{"compound": "tetragonal (P42/nmc) ZrO2 with Ga on 6.25% of the cation sites and compensating vacancies on 1.56% of the O sites", "system": "clamped to the polar phase's (001) plane at -2% biaxial strain, in its own lowest orientation, one quasi-random Zr30Ga2O63 cell", "method": "DFT (PBEsol)", "remark": "the same calculation in r2SCAN+rVV10 missed its lab check", "mean static relative permittivity at constant strain": 36.9, "zero-frequency out-of-plane permittivity, strain-clamped, with in-plane fourfold axis": 46.4, "smallest principal static relative permittivity, strain-clamped": 20.9, "intermediate principal clamped static permittivity ε^S": 43.3, "maximum principal value of the clamped static dielectric tensor (constant strain)": 46.6}
{"compound": "D022 niobium trialuminide", "method": "RPBE//rev-vdW-DF2", "formation enthalpy [eV atom⁻¹]": -0.42}
{"compound": "wurtzite Zn0.67Mg0.33O with Be on 8.33% of the cation sites", "system": "stress-free, one quasi-random Zn28Mg16Be4O48 cell", "method": "HSE06 hybrid DFT", "remark": "the same calculation in r2SCAN+rVV10 missed its lab check", "electronic dielectric constant in the basal plane": 3.29, "high-frequency dielectric constant parallel to the c axis": 3.35}
{"compound": "the reaction SiH2OC(CH3)(CHC(CH3)(O))* → SiHOC(CH3)(CHC(CH3)(O))* + H* on Ni(111)", "method": "rev-vdW-DF2", "remark": "not checked against measurements", "reaction energy E_rxn, non-interacting separate adsorbates [eV]": -0.41}
{"compound": "an extra W atom in amorphous Ti35Al15N50", "system": "relaxed from the largest voids, mean over sites", "method": "r2SCAN meta-GGA", "remark": "a learned potential made the glass", "QTAIM charge of W at the equilibrium position [e]": 1.15, "QTAIM atomic volume of W at the equilibrium position [Å3]": 16.0, "W magnetic moment at the energy minimum [μB]": 0.0, "d_min(W–X) at rest, X = any neighbouring atom [Å]": 2.00}
{"compound": "gaseous As(SiH3)2", "system": "name: bis(silyl)arsenic", "method": "ωB97X-D3(BJ)", "As Hirshfeld charge [e]": -0.03, "Hirshfeld charge on each silyl ligand [e]": 0.02, "Hirshfeld spin on As": 0.82, "Hirshfeld spin population on each silyl ligand": 0.09}
{"compound": "one Cu atom on free-standing monolayer 1H-WSe2 with one W vacancy", "system": "where it lands from above", "method": "r2SCAN+rVV10", "net Bader charge of Cu [e]": 0.49, "Hirshfeld magnetic moment of Cu [μB]": 0.27, "spin moment of the whole cell (N↑ − N↓) [μB]": 1, "minimum Cu–Se separation [Å]": 2.40, "minimum Cu–W separation [Å]": 2.95}
{"compound": "gaseous CrO2Me2", "system": "name: dimethyldioxochromium", "method": "r2SCAN-D4//ωB97X-D3(BJ)", "remark": "not checked against measurements; the double hybrid and the other functionals disagree", "vertical ionization energy [eV]": 10.73, "adiabatic IP (cation undergoes rearrangement) [eV]": 8.48, "anion VDE [eV]": 2.62}